{"compound": "ZnTe (F-43m) at a substitutional Al doping level of 2.8×10²⁰ cm⁻³ (Zn-site dopant fraction x = 1.56%)", "system": "periodic array of neutral dopants, at the undoped r2SCAN+rVV10 lattice, site symmetry -43m", "method": "DFT (r2SCAN)", "remark": "not checked against measurements", "mean NN distance dNN of Al [Å]": 2.643, "off-site displacement of the aluminum atom [Å]": 0.00, "⟨dNN⟩ of the replaced atom in the pure host [Å]": 2.633}
{"compound": "B1 MgO", "system": "(F_O + Ti_Mg) complex, charge 0, spin 3/2, about Cs symmetry, nucleus: O with 5 Mg at 2.00 to 2.11 Å and 1 Ti at 2.22 Å, 2.22 Å from the atom with the most spin, mean of 2 alike", "method": "hybrid DFT (HSE06)", "local p-channel spin population (PAW-sphere projection) [electrons]": 0.024}
{"compound": "α-Al2O3", "space_group": "R-3c", "system": "(Ca_Al + Cu_i) complex, charge -1, spin 1/2, about C3 symmetry, nucleus: O with 4 Al at 1.83 to 2.02 Å, 4.82 Å from the atom with the most spin, mean of 3 alike", "method": "r2SCAN on HSE06 geometries", "remark": "this charge is never the stable one; in a test radical the isotropic part was over 25% off the all-electron value", "¹⁷O Fermi contact term [MHz]": -7.28, "A_dip(¹⁷O) (A∥ = A_iso + 2A_dip) [MHz]": -0.29}
{"compound": "gaseous SnOI", "system": "name: iodooxotin", "method": "binary-encounter-Bethe (BEB) theory on G0W0 levels//ωB97X-D3(BJ)", "remark": "not checked against measurements", "σ_ion (total, electron impact, 10 eV) [Å²]": 0.0692, "σ_ion (total, electron impact, 12 eV) [Å²]": 1.20, "σ_ion (total, electron impact, 15 eV) [Å²]": 3.20, "σ_ion (total, electron impact, 20 eV) [Å²]": 5.96, "σ_ion (total, electron impact, 30 eV) [Å²]": 9.14, "σ_ion (total, electron impact, 50 eV) [Å²]": 11.0}
{"compound": "reaction Ir(cod)(Cp)* → Ir(cyclo[CCHCHCHCH])(cod)* + H* on Ir(111) precovered with 7.4 O per nm²", "system": "1.61 nm² cell, cod: 1,5-cyclooctadiene", "method": "rev-vdW-DF2", "remark": "the barrier may be too high, as the path starts above the reactants' lowest state", "length of the breaking C-H bond in the transition state [Å]": 1.65, "modulus of the imaginary harmonic frequency of the transition structure on a rigid slab [1/cm]": 861, "net Bader charge of the adsorbate at the transition state [e]": 0.42, "ZPE correction to the forward barrier [eV]": -0.17}
{"compound": "Mo(110)-(2×1)-O with O in threefold hollows at half-monolayer coverage", "system": "band of the C-H stretch of CH3 bonded to N (the lower in wavenumber of 2 such; one mode per cell) at the reacting site after the step SiMe3(NMe2) → SiMe3* + NMe2*, 1.1 nm² cell", "method": "r2SCAN+rVV10", "remark": "the product may have lower forms", "mean bond length ⟨r⟩ of the stretching bonds [Å]": 1.109, "Cartesian harmonic force constant k coupling the two atoms along their bond [eV/Å²]": 24.4}
{"compound": "Si0.5Ge0.5(100)-(2×1), with one Cl on each dimer atom", "system": "etch step (*Si)SiCl3 → *SiCl + SiCl2(g) (SiCl2 leaving; once the site has reacted with 2 Cl2), at the Si that starts bonded to Cl at 2.05, Cl at 2.05, Cl at 2.06 and Si at 2.46 Å, whose 2.06 Å bond breaks, whose 2.46 Å bond breaks, 1.22 nm² cell", "method": "HSE06-D3(BJ)//r2SCAN+rVV10", "remark": "includes the strain of a crowded layer; its k-points omit Γ, so the gap may be too wide; one random arrangement of the alloy", "calculated electronic gap of the starting thin slab model, counting surface states [eV]": 2.05, "E_HOMO (slab, before reaction, vs. vacuum) [eV]": -6.64, "vacuum-aligned LUMO level of the starting slab [eV]": -4.59}
{"compound": "post-reactive complex in the gas-phase abstraction reaction of MoOCl3 with SiCl3 to give MoOCl2 and SiCl4", "system": "triplet", "method": "r2SCAN-D4//ωB97X-D3(BJ)", "remark": "not checked against measurements", "enthalpy relative to the separated reactants at 298 K [kJ mol⁻¹]": -106.8}
{"compound": "amorphous oxide of In and Ga in the atomic ratio 2:1", "system": "In atom (bonded to 6 O; 3.87 Å from the defect) at an O vacancy holding one H (charge +1; as H on metal; the missing O was bonded to 1 In and 2 Ga; nearest metals In at 1.6 Å, Ga at 1.9 Å, Ga at 3.2 Å, In at 3.2 Å and Ga at 3.3 Å)", "method": "DFT (r2SCAN)", "remark": "not checked against measurements; a learned potential made the glass; includes a lasting rearrangement of the glass; without the cell's charged background, about 0.2 eV higher per unit of positive charge; with the core hole its sign may differ", "initial-state indium 1s core-electron binding energy minus its mean value in the film without defects [eV]": -0.27, "initial-state In 1s core-level shift (CLS) from the same atom's binding energy in the pristine structure [eV]": -0.18}
{"compound": "bare hexagonal La2O3(0001)", "system": "reaction La* + 3 HCl(g) + CO(g) → La vacancy holding 3 H + LaCl3(CO)(g) at a top La atom (originally bonded to 6 O), 1.20 nm² cell", "method": "ωB97M-V//r2SCAN+rVV10", "remark": "not checked against measurements", "overall reaction energy per atom removed [eV]": -1.38}
{"compound": "bare, unpassivated (001) surface of the C54 polymorph of TiSi2", "system": "C atom (in C9H24N3Ti; bonded to 3 H and N; C-N 1.44 Å) of reacted Ti(NEtMe)4 (split into C9H24N3Ti (on Si and Ti) and C3H8N (on Ti)), coverage 0.64 per nm²", "method": "RPBE ΔSCF on r2SCAN+rVV10 geometries", "remark": "not checked against measurements; the thin slab distorts; the surface is metastable, as it has a lower form; other products may be lower", "core-level C 1s binding-energy shift (relative to C bonded to 3 H and N in gaseous Ti(NEtMe)4, a mean over 4 such atoms, after adding the adsorbate-free surface's work function) [eV]": -1.26}
{"compound": "In-Ga-Zn oxide (amorphous, 3:2:1 metal atomic ratio)", "system": "O atom (bonded to 1 In, 1 Ga and 1 Zn; 2.52 Å from the defect) at interstitial H (charge +1; as a hydroxyl; nearest metals Ga at 2.4 Å, Zn at 2.7 Å, In at 2.7 Å, Ga at 2.8 Å and In at 3.2 Å)", "method": "HSE06 on r2SCAN geometries", "remark": "such values missed their lab check; a learned potential made the glass", "¹⁷O quadrupolar coupling constant C_Q [MHz]": 5.07}
{"compound": "W2C", "space_group": "P-31m", "system": "Ga migration by the interstitial mechanism", "method": "PBEsol on r2SCAN geometries", "remark": "not checked against measurements", "migration barrier within the (001) plane [eV]": 1.36, "Em (3D) [eV]": 2.69, "solution energy at the highest saddle point, relative to bulk Ga [eV]": 5.91}
{"compound": "α-cristobalite SiO2(101) with 4.9 single silanols per nm²", "system": "band of the Si-O stretch of OH bonded to Si (mixed with the bend of OH bonded to Si; motion of the slab's own bonds; 5 modes per cell) at the reacting site before the step O-SiMe3* + SiCl4 → O-SiCl3* + SiMe3Cl (earlier: SiMe3(NMe2) binds at O-H and loses NMe2 as HNMe2), 1.6 nm² cell", "method": "DFT (PBEsol)", "remark": "such values missed their lab check in r2SCAN+rVV10", "intensity-weighted average harmonic wavenumber [1/cm]": 903}
{"compound": "Mo(CO)6 on Si-terminated tetragonal MoSi2(112) with 4.8 preadsorbed I atoms per nm²", "system": "1.65 nm² cell", "method": "rev-vdW-DF2", "maximum Mo-C bond length within the adsorbate [Å]": 2.06, "C–O bond length in the adsorbate [Å]": 1.15}
{"compound": "cubic Sc2O3", "space_group": "Ia-3", "system": "Zr on Sc's site, on the Sc site with 6 O neighbours at a mean 2.12 Å, net spin 0 μB at charge +1 and 1 μB at charge 0", "method": "hybrid DFT (HSE06)", "remark": "one charge is never the lowest (negative U); such energies were too low in their lab check", "vertical absorption energy for exciting an electron from the defect at charge 0 to the conduction band [eV]": 1.82, "classical (Franck-Condon) emission energy for radiative hole capture at charge 0 [eV]": 3.89}
{"compound": "(010)-oriented monoclinic ZrO2 between two (001)-oriented TiN electrodes with O added at an areal density of 5.5 nm⁻²", "system": "N atom (bonded to 1 Al at 1.90 Å and 4 Ti at 1.97 to 2.37 Å; bonded to the added Al; in the electrode's outer plane) at Al on Ti's site (1.0 Å outside the electrode's outer plane) in a stack", "method": "DFT (r2SCAN)", "remark": "one small model of the interface; atoms move off their sites", "N Bader charge (ground state) [e]": -1.82}
{"compound": "F-covered GaAs(110) at a coverage of 17.7 F atoms/nm², starting from the clean surface", "system": "1.35 nm² cell", "method": "r2SCAN+rVV10", "remark": "a rebuilt layer, which a real surface needn't reach; from a provisional projection", "ICOHP averaged over the bonds from added F to its Ga neighbours (2 bonded, one or more over 0.6 Å higher than the F) [eV]": -4.29, "average ICOBI(F–Ga) (added F bound to 2 Ga, one or more of which sit over 0.6 Å above it)": 0.38}
{"compound": "amorphous oxide of In and Zn in the atomic ratio 5:1", "system": "In atom (bonded to 6 O at 2.12 to 2.29 Å), defect-free, quenched sample 4", "method": "LAK on r2SCAN geometries", "remark": "such values missed their lab check, which had only other elements; a learned potential made the glass", "¹¹⁵In NQCC (C_Q) [MHz]": 167}
{"compound": "MoC", "space_group": "P-6m2", "system": "Be diffusion by exchange with a vacancy, on C's site, paired with a vacancy of C", "method": "PBEsol on r2SCAN geometries", "remark": "not checked against measurements", "vacancy–solute binding energy, positive for attraction [eV]": 0.37}
{"compound": "V_O–2H complex near the interface of a-HfO2 on a-SiO2", "system": "5.5 Å into the amorphous HfO2 from interface 1", "method": "hybrid DFT (HSE06)", "remark": "one site in one model; the passivant doesn't stay bonded at the defect", "net magnetic moment (spin only) in charge state +4 [μB]": 0.00}
{"compound": "gaseous GaCl(OMe)", "system": "name: chloro(methoxo)gallium", "method": "binary-encounter-Bethe (BEB) theory on G0W0 levels//ωB97X-D3(BJ)", "remark": "not checked against measurements", "σ_ion (total, electron impact, 70 eV) [Å²]": 11.2, "σ_ion (total, electron impact, 100 eV) [Å²]": 11.0, "σ_ion (total, electron impact, 200 eV) [Å²]": 9.04, "σ_ion (total, electron impact, 500 eV) [Å²]": 5.59, "σ_ion (total, electron impact, 1000 eV) [Å²]": 3.50}
{"compound": "wurtzite GaN", "space_group": "P63mc", "system": "Ca on Ga's site next to Li on Ga's site, charge -2, spin 1/2, about Cs symmetry, nucleus: N with 2 Ga at 1.90 Å, 1 Li at 2.07 Å and 1 Ca at 2.19 Å, with the most spin", "method": "r2SCAN on HSE06 geometries", "CQ(¹⁴N) [MHz]": 4.46, "net unpaired spin inside the atomic Voronoi polyhedron [electrons]": 0.773}
{"compound": "amorphous Ga-Zn oxide (Ga:Zn = 2:1)", "system": "O atom (bonded to 2 Ga and 1 Zn; 2.40 Å from the defect) at an O vacancy (charge +2; the missing O was bonded to 2 Ga and 1 Zn; nearest metals Ga at 2.3 Å, Ga at 2.5 Å, Ga at 2.6 Å, Zn at 3.1 Å and Ga at 3.4 Å)", "method": "DFT (r2SCAN)", "remark": "not checked against measurements; a learned potential made the glass; without the cell's charged background, about 0.2 eV higher per unit of positive charge; with the core hole its sign may differ", "initial-state oxygen 1s core-electron binding energy minus its mean value in the film without defects [eV]": -0.10, "initial-state O 1s core-level shift (CLS) from the same atom's binding energy in the pristine structure [eV]": 0.17}